DFT results

Calculations on the etch step (*O)SiF3 + CH3F(g) → *OCH3 + SiF4(g) (CH3F breaking the last Si-O back bond; once the site has reacted with 2 HF) on α-cristobalite SiO$_{2}$(101) with an F coverage of 4.9 nm⁻² (1.63 nm² cell) with ωB97M-V//r2SCAN+rVV10 with a CCSD(T) cluster correction (remark: r2SCAN+rVV10 missed its lab check on barriers) yield an E$_{a}$ from the adsorbed state of 3.04 eV, an apparent activation barrier relative to the separated reactants of 2.63 eV, a reverse activation barrier relative to the adsorbed products of 3.09 eV and an overall energy barrier, desorption included (largest energy rise from any state to any later state) of 3.04 eV. With HSE06-D3(BJ)//r2SCAN+rVV10 with a ωB97M-V cluster correction, we obtain for the etch step (*Ge)(*Si)SiCl2 + HCl(g) → (*Ge)SiCl3 + *SiH (HCl breaking the Si-Si back bond; once the site has reacted with 1 Cl2) on Si0.5Ge0.5(100)-(2×1), with one Cl on each dimer atom (1.22 nm² cell) (remark: r2SCAN+rVV10 missed its lab check on barriers; includes the strain of a crowded layer; one random arrangement of the alloy) an E$_{a}$ from the adsorbed state of 1.86 eV, an apparent activation barrier relative to the separated reactants of 1.69 eV, an activation barrier in the reverse direction of 2.90 eV and an E$_{a}$,overall (largest rise from any state to a later one) of 1.86 eV. Calculations on the reaction hexyne → C6H9* + H* (by C-H scission, on the surface's metal atoms; hexyne = 3-hexyne) on pristine (100) surface of TiN (1.16 nm² cell) with optB88-vdW//r2SCAN+rVV10 (remark: r2SCAN+rVV10 missed its lab check on barriers) yield an activation barrier relative to the adsorbed state of 1.23 eV and a ΔE$_{TS}$ (vs. separated reactants) of 0.28 eV. With r2SCAN+rVV10, we obtain for the reaction N-H* + Hf(NEtMe)4 → N-Hf(NEtMe)3* + HNEtMe (first ligand exchange) on β-Si3N4(0001) with 6.0 NH2 and 6.0 NH per nm² (1.50 nm² cell) (remark: this method missed its lab check on barriers) an E$_{a}$ from the adsorbed state of 0.87 eV, a relative energy of the transition state (zero = separated reactants) of -0.11 eV and an E$_{a}$,rev (from adsorbed products) of 0.38 eV. Calculations on the reaction O-H* + SiH2(NHtBu)2 → O-SiH2(NHtBu)* + tBuNH2 (first ligand exchange) on hydroxyl-covered α-Al$_{2}$O$_{3}$(0001) surface bearing 15.3 bridging OH groups nm⁻² (1.37 nm² cell) with rev-vdW-DF2//r2SCAN+rVV10 (remark: r2SCAN+rVV10 missed its lab check on barriers; a higher saddle may lie on the way) yield an E$_{a}$ from the adsorbed state of 0.91 eV, a relative energy of the transition state (zero = separated reactants) of -0.05 eV, an E$_{a}$,rev (from adsorbed products) of 1.16 eV and an overall activation energy, largest rise from any state to a later one, with desorption included of 0.91 eV. Calculations on the reaction GeH4(g) → GeH3* + H* (dissociative adsorption) at two bonded surface atoms (bare Si and bare Si) on H-covered Si(110) surface, apart from the reacting sites (1.25 nm² cell) with rev-vdW-DF2//r2SCAN+rVV10 (remark: r2SCAN+rVV10 missed its lab check on barriers) yield an E$_{a}$ from the adsorbed state of 0.47 eV, a relative energy of the transition state (zero = separated reactants) of 0.11 eV, a ΔE‡_rev of 2.38 eV and an E$_{a}$,overall (largest energy increase from any state to a later one) of 0.47 eV. Calculations on the reaction [C6H6N]* + Hf(OtBu)4 → OtBu* + [C6H6N]Hf(OtBu)3 (Hf(OtBu)4 = tetrakis(tert-butoxo)hafnium) at a full inhibitor layer of aniline (bound by aniline + OH* → C6H6N* + H2O; 4.2 per nm²), less one molecule per cell, on a-HfO$_{2}$ slab with 6.7 surface OH per nm² (1.19 nm² cell) with ωB97M-V//r2SCAN+rVV10 (remark: not checked against measurements; an unconfirmed saddle; crowded by its periodic images; one patch of a glass that a learned potential made) yield an activation barrier relative to the adsorbed state of 1.55 eV. Calculations on the etch step CH3F(g) → CH3 (on 1 Ge) + F (on 1 Ge) (CH3F breaking its C-F bond) on clean p(2×2)-reconstructed Ge(100) surface with buckled dimers (1.28 nm² cell) with HSE06-D3(BJ)//r2SCAN+rVV10 (remark: not checked against measurements) yield an E$_{a}$ from the adsorbed state of 0.68 eV, an apparent activation barrier relative to the separated reactants of 0.33 eV, an activation barrier in the reverse direction of 2.47 eV and an E$_{a}$,overall (largest rise from any state to a later one) of 0.68 eV.